Task: estimate the r²SCAN result for ordered Sn₁.₅Si₁.₅C (P3m1).
Answer: density of electronic states g(E) within roughly 0.2 eV on either side of the Fermi level 0.309 states/eV per atom

Task: estimate the MS-PBEl result for PbTe3 (P4/mmm) (on the lattice of SnTe3) (remark: doubtful: the k-mesh, or the interpolation on it, may be too coarse).
Answer: density of electronic states g(E) within roughly 0.2 eV on either side of the Fermi level 0.412 states/eV per atom and Fermi-surface average of v_F 11.17 10⁵ m/s

Q: What does HSE06 give for Cd₂B (P3̄m1) (on the lattice of Mg2B)?
A: The density of electronic states g(E) within roughly 0.2 eV on either side of the Fermi level is 0.213 states/eV per atom.

Task: estimate the SCAN result for 2H-niobium diselenide (P6₃/mmc).
Answer: density of electronic states g(E) within roughly 0.2 eV on either side of the Fermi level 0.922 states/eV per atom

Task: estimate the HISS result for BaPdGa (P6̄m2).
Answer: density of electronic states g(E) within roughly 0.2 eV on either side of the Fermi level 0.671 states/eV per atom and Fermi-surface average of v_F 4.927 10⁵ m/s

Q: What does LAK give for B₃N₂As (P3m1) (at 8 GPa)?
A: The density of electronic states g(E) within roughly 0.2 eV on either side of the Fermi level is 0.064 states/eV per atom.

Q: What does OFR2 give for Sr₂Au (Pnnm)?
A: The density of electronic states g(E) within roughly 0.2 eV on either side of the Fermi level is 0.617 states/eV per atom.

Q: What does PBEsol give for LaFeGe₃ (I4mm) (-2.25% biaxial strain in the (001) plane, other dimensions held)?
A: The density of electronic states g(E) within roughly 0.2 eV on either side of the Fermi level is 0.460 states/eV per atom, the strain energy is 15.56 meV atom⁻¹ and the direction-averaged in-plane stress σ_ip (positive for tension) is -6.422 GPa.